DFT results

DFT-r2SCAN predicts that Hf2CoCuGe2 (P3m1) has an absorption of a small sphere in water (400 to 700 nm) of 9.6 μm²/μm³ and an absorption of a small sphere in water (700 to 1350 nm) of 3.1 μm²/μm³.
DFT-r2SCAN predicts that La2Mo2Si2C (C2/m, #12) has a bulk modulus of 113 GPa.